Simulation summary

crystal & symmetry & method & remark & energy of mixing from Ca3GaO and Ba3GaO in the Pm-3m structure [meV/atom] \\
\hline
Ga$_{2}$Ca$_{5}$BaO$_{2}$ & I4/mmm, No. 139 & SevenNet-l3i5 (machine-learned potential) & doubtful: the cell and its end members may not have kept one structure & 46.53 \\